Formula	Symmetry	Case	Method	Cell length a [Å]	Lattice constant c [Å]	Calculated density [g/cm³]	avg. NN distance rNN [Å]	Shortest center-to-vertex distance in the Fe coordination polyhedron [Å]	Longest Fe–neighbour distance in the first coordination sphere [Å]
FeGe2MnY	#119	biaxial ε∥ = -0.75%, (001) plane	DFT-PBEsol	3.859	10.56	7.286	2.492	2.362	2.362